Simulation summary

| Compound | Symmetry | Theory | Remark | Formation energy [eV atom⁻¹] |
|---|---|---|---|---|
| CsLiCdF4 | P4/mmm, tetragonal | r2SCAN | doubtful: it includes the strain energy of another functional's geometry | -2.54 |
| Rb2Hf2O5 | P4/mmm, tetragonal | r2SCAN | doubtful: it includes the strain energy of another functional's geometry | -3.05 |